Q: What does PBE0-D3(BJ) give for gaseous InMe2(GeH3)?
A: The dipole moment is 1.36 D, the E_HOMO is -6.83 eV, the calculated ΔE_HOMO-LUMO is 5.33 eV, the zero-point vibrational energy is 243.8 kJ/mol, the standard entropy S° at 298 K is 434 J/(mol K) and the ω of the strongest IR band (harmonic) is 2111 cm⁻¹.

Q: What does ωB97X-D3(BJ) give for gaseous Ir(Me-amd)(CO)2 (Me-amd: N,N'-dimethylacetamidinate)?
A: The dipole moment is 4.90 D.